{"formula": "Mg3S2Te", "sg": "Immm", "xc": "PET-OMAD-S (machine-learned potential)", "formation energy [eV atom⁻¹]": -1.20}
{"formula": "Ba3Bi2Sb4", "sg": "C2/c", "xc": "PET-OMAD-S+D3(BJ) (machine-learned potential)", "formation energy [eV atom⁻¹]": -0.62}
{"formula": "Pb2LaNbO6", "sg": "C2/m", "xc": "HSE06", "formation energy [eV atom⁻¹]": -2.32}
{"formula": "BeTiIrGa", "sg": "F-43m", "xc": "HSE06", "formation energy [eV atom⁻¹]": -0.64}